Task: estimate the Meep, on r2SCAN result for tungsten nickel boride (WNiB) (#62) (gap: HSE06, wavelength: 365, period: 100, width: 30, height: 180).
Answer: extinction ratio of the wire grid at 365 nm 45.5 dB and TM transmittance of the wire-grid polarizer at 365 nm 60 %